Computed values

Task: estimate the rVV10 result for CrAu3 (space group Pm-3m).
Answer: density of states within about 0.2 eV of the Fermi level 0.472 states/eV per atom, mean Fermi velocity 5.121 10⁵ m/s, spin polarisation near the Fermi level 3.46 %, shear modulus (Hill average) 22.79 GPa, Young's modulus (Hill average) 64.40 GPa and elastic constant C11 143.6 GPa

Task: estimate the HSE result for NaPbSb (space group F-43m).
Answer: calculated band gap 0.00 eV

Q: What does GGA-PBEsol give for ScPd (space group Pm-3m)?
A: The bulk modulus is 124 GPa.

Task: estimate the r²SCAN result for Co2HfSi2 (space group I4/mmm) ((110) plane strained biaxially by -1%).
Answer: strain normal to the (110) plane 0.603 %